DFT results

According to r2SCAN+rVV10, an adatom of Pt on free-standing monolayer 1T-HfSe2 (remark: not checked against measurements) has a binding energy of the free neutral atom to the sheet (positive if bound) of 4.72 eV.

At the r2SCAN+rVV10 level, isolated bromine adatom on an unsupported 2H-MoSe2 monolayer (remark: not checked against measurements) shows a binding energy of the free neutral atom to the sheet (positive if bound) of 0.86 eV.

According to rev-vdW-DF2, an adatom of In on free-standing monolayer 1T-ZrSe2 (remark: depends on the cell's size; not checked against measurements) has a binding energy of the free neutral atom to the sheet (positive if bound) of 2.50 eV.